{"compound": "monoclinic hafnium oxide", "system": "defect pair of a native oxygen interstitial and a native oxygen interstitial, charge -1, spin 1/2, about C1 symmetry, nucleus: Hf with 8 O at 2.06 to 2.31 Å, 2.09 Å from the atom with the most spin", "method": "DD-PBE0 on HSE06 geometries", "remark": "this charge is never the stable one", "N↑ − N↓ in the atom's Voronoi cell [electrons]": -0.015}